Relaxed structures from a DFT study of an O vacancy holding one H in amorphous In-Sn oxide (In:Sn = 9:1)

They can include metastable forms and reference structures, such as a clean host or a free molecule. Learned potentials proposed many of the starting structures, and made any amorphous part.

A periodic cell (HIn54O92Sn6, charge +1), relaxed in HSE06:
153
Lattice="12.6427 0 0 0 12.6427 0 0 0 12.6427" pbc="T T T"
O 1.725 0.021 0.128
O 12.412 5.21 0.088
In 1.581 6.831 0.077
O 3.544 7.565 0.243
O 11.704 10.855 0.151
O 5.497 4.14 0.519
O 10.683 1.47 0.58
O 9.862 4.057 0.611
Sn 3.947 9.442 0.739
In 6.655 11.362 0.82
In 8.684 1.99 1.043
In 1.963 2.057 1.052
Sn 10.541 5.898 1.063
O 8.525 8.843 1.127
In 10.445 9.53 1.061
O 8.389 12.472 1.147
O 4.081 1.368 1.263
O 5.926 6.836 1.288
O 11.364 7.727 1.256
O 2.001 9.595 1.306
O 4.488 11.351 1.259
In 0.879 11.332 1.613
O 0.026 2.935 1.749
O 2.732 3.917 1.742
In 7.189 5.075 1.661
O 1.33 6.715 2.089
In 4.709 3.233 2.192
O 7.368 3.067 2.344
O 8.889 6.187 2.353
In 0.887 4.715 2.491
O 12.086 12.322 2.699
In 3.685 0.102 2.864
O 11.509 5.538 2.902
O 4.229 8.935 2.87
O 9.993 10.305 2.903
O 7.072 10.62 2.851
O 9.577 1.434 3.009
In 11.668 1.641 3.002
O 1.897 1.361 3.058
In 5.112 7.04 3.21
In 12.244 7.543 3.238
In 8.49 8.844 3.308
O 0.086 9.578 3.325
In 8.738 12.03 3.275
O 5.601 5.001 3.375
O 2.223 11.318 3.444
In 2.187 9.167 3.531
O 4.478 2.003 3.892
O 7.134 0.62 3.951
Sn 8.118 2.339 4.138
O 6.665 8.084 4.058
In 5.595 10.09 4.192
In 9.743 5.808 4.291
In 11.708 11.085 4.315
O 9.445 3.801 4.41
O 1.431 4.332 4.465
O 10.394 7.787 4.451
In 2.595 2.63 4.603
O 1.299 7.438 4.632
O 4.559 11.902 4.671
O 11.894 2.172 5.016
O 9.934 11.763 5.059
In 5.629 1.006 5.411
In 2.512 5.806 5.411
O 4.374 6.86 5.359
O 8.403 9.459 5.402
In 5.938 4.869 5.477
O 6.763 2.932 5.555
In 2.499 11.639 5.594
O 7.859 5.963 5.707
O 2.664 9.516 5.661
O 3.832 4.185 5.802
O 9.053 1.66 5.88
O 2.257 1.172 6.049
O 0.355 11.728 5.963
Sn 10.419 3.114 6.068
O 10.816 5.168 6.19
In 7.228 7.972 6.195
O 5.616 9.557 6.227
In 10.11 8.965 6.38
In 0.22 1.213 6.647
In 1.136 8.362 6.555
O 6.926 12.592 6.827
O 12.041 9.311 6.879
In 9.122 12.451 6.863
O 1.311 6.262 7.138
O 4.85 1.814 7.222
In 4.263 8.156 7.232
In 9.067 5.575 7.533
O 3.564 11.661 7.52
O 11.113 0.424 7.597
O 11.857 2.989 7.596
In 5.685 11.145 7.62
In 7.282 2.399 7.728
O 9.129 3.526 7.703
O 6.218 4.548 7.682
In 12.371 5.032 7.68
O 9.053 7.705 7.676
In 4.261 3.844 7.821
O 9.872 10.671 7.842
O 6.194 7.541 7.936
In 12.063 11.217 7.905
In 3.13 0.991 8.197
O 2.386 8.476 8.313
O 3.995 6.073 8.412
O 1.053 0.592 8.504
O 8.748 1.007 8.765
O 2.744 2.973 8.779
O 10.95 6.067 8.875
O 4.664 9.687 8.893
In 10.645 1.891 9.146
Sn 6.054 6 9.209
In 2.19 6.557 9.348
In 2.788 10.523 9.267
O 6.991 11.015 9.33
O 6.297 1.962 9.542
O 0.863 4.867 9.511
O 8.11 5.689 9.515
O 0.657 10.622 9.508
In 9.054 10.361 9.707
In 9.529 7.39 9.838
O 10.748 9.126 10.197
O 3.006 12.505 10.17
In 7.377 0.367 10.299
In 6.036 9.332 10.34
O 5.261 4.656 10.438
In 0.989 0.492 10.634
O 11.567 0.563 10.56
O 10.725 3.538 10.568
O 8.062 8.698 10.648
In 2.41 3.621 10.696
In 11.945 5.608 10.688
O 5.728 7.278 10.803
O 0.722 7.357 10.808
Sn 12.569 9.373 11.036
O 8.893 11.791 11.136
In 8.867 4.437 11.268
In 5.784 2.88 11.382
O 2.758 5.557 11.381
O 3.803 2.267 11.474
O 3.217 10.128 11.486
O 10.167 6.322 11.619
O 0.976 2.45 11.697
O 7.871 2.569 11.798
H 2.317 10.266 11.815
O 6.003 12.61 11.852
In 3.936 0.185 12.085
In 4.745 5.925 12.203
In 10.491 12.423 12.184
O 7.649 5.702 12.355
In 11.704 3.089 12.465
In 7.314 7.75 12.541
O 5.905 9.54 12.487
